First-principles data

[transition-state theory on optB88-vdW//r2SCAN+rVV10 (no better than guessing on published processes)] bare W(110) versus amorphous SiO2 with 4.1 OH per nm², initial uptake of tetraisopropoxohafnium after the inhibitor bis(dimethylamino)dimethylsilane (100 Pa; a full layer wherever it stays), precursor at 10 Pa (remark: r2SCAN+rVV10 missed its lab check on sticking probabilities; first steps on ideal surfaces, not a film's selectivity; one patch of a glass that a learned potential made; the slab has a lower form; this approach missed its lab check on selectivity; uptake on SiO2 may be too high; uptake on W(110) may be too high): log10 of the ratio of the uptake rate on W(110) to that on SiO₂ at 150 °C = -10.1, log10 of the ratio of the uptake rate on W(110) to that on SiO₂ at 250 °C = -8.4, log10 of the ratio of the uptake rate on W(110) to that on SiO₂ at 350 °C = -7.3